Computed values

DFT-PBEsol gives rhombohedral Ga2AsSb in R3m, #160 (+1% biaxial strain in the (10-10) plane) a mean atomic volume of 26.0 Å^3/atom.
DFT-PBEsol gives trigonal NiKO6I in P312, #149 (+2.4% uniaxial strain along [0001]) (remark: doubtful: two programs disagree under PBEsol) a median optical transition energy of 3.397 eV.